At the r2SCAN meta-GGA level, Ti5Co (Cmcm) shows a first-neighbor distance r(Ti–Co) of 2.38 Å and a nearest-neighbour Ti–Ti distance of 2.58 Å.